First-principles data

Calculations on the TaTiCN (11-20) surface (#160) (slab thickness = 6.1 Å) with GGA-PBE (remark: doubtful: it includes the strain energy of another functional's geometry) yield a specific surface energy of 3.05 J/m^2.
Calculations on the (110) surface of chalcopyrite CuInS2 (I-42d) (3.9 Å film) with PET-OMat-S (machine-learned potential) yield a specific surface energy of 0.33 J/m^2.
With r2SCAN meta-GGA, we obtain for the (11-20) surface of TlBiSeTe (R3m) (6.6 Å film) (remark: doubtful: it includes the strain energy of another functional's geometry) a specific surface energy of 0.44 J/m^2.
With EAM (force field), we obtain for the Al4CuPt (110) surface (#67) (slab thickness = 6.6 Å) a specific surface energy of 1.30 J/m^2.
Calculations on the CoWSi (100) surface (#62) (slab thickness = 9.0 Å) with GGA-PBE (remark: doubtful: it includes the strain energy of another functional's geometry) yield a specific surface energy of 3.20 J/m^2.
Calculations on the Cu5Ni (010) surface (#12) (slab thickness = 3.8 Å) with SevenNet-0 (machine-learned potential) yield a specific surface energy of 1.63 J/m^2.
Calculations on the (11-20) surface of CuGaS2 (P3m1) (7.5 Å film) with SevenNet-0 (machine-learned potential) yield a specific surface energy of 0.23 J/m^2.
Calculations on the zinc blende CdTe (110) surface (slab thickness = 9.4 Å) with PBE+D3(BJ) (remark: doubtful: it includes the strain energy of another functional's geometry) yield a specific surface energy of 0.36 J/m^2.
Calculations on the ZnGdSi (11-20) surface (#187) (slab thickness = 4.1 Å) with GGA-PBEsol yield a specific surface energy of 1.51 J/m^2.
Calculations on the V2CN (110) surface (#123) (slab thickness = 6.2 Å) with GGA-PBE yield a specific surface energy of 1.18 J/m^2.
Calculations on the (001) surface of WMo2Si6 (C222) (6.6 Å film) with r2SCAN meta-GGA (remark: doubtful: it includes the strain energy of another functional's geometry) yield a specific surface energy of 2.09 J/m^2.
With PET-MAD-S 1.6 (machine-learned potential), we obtain for the HfTiCN (11-20) surface (#160) (slab thickness = 6.3 Å) a specific surface energy of 3.39 J/m^2.
With GGA-PBE, we obtain for the SnSiO4 (100) surface (#4) (slab thickness = 13.9 Å) a specific surface energy of 0.34 J/m^2.
Calculations on the Pd2GeSi (010) surface (#11) (slab thickness = 5.2 Å) with GGA-PBE (remark: doubtful: it includes the strain energy of another functional's geometry) yield a specific surface energy of 1.26 J/m^2.
Calculations on the (0001) surface of corundum-type In2O3 (R-3c) (7.4 Å film) with PBE+D3 (remark: doubtful: it includes the strain energy of another functional's geometry) yield a specific surface energy of 1.17 J/m^2.
Calculations on the AlGa4Sb5 (11-20) surface (#160) (slab thickness = 6.5 Å) with PET-OMAD-S+D3(BJ) (machine-learned potential) yield a specific surface energy of 0.80 J/m^2.